rhombohedral GaPt₆Ba₂As in R3̄m, rhombohedral, (112̄0) slab, 10.0 Å film by r2SCAN meta-GGA → work function 4.2 eV
rhombohedral ScKS₂ in R3̄m, rhombohedral, (112̄0) slab, 3.8 Å film by DFT-LDA → ionization energy 5.5 eV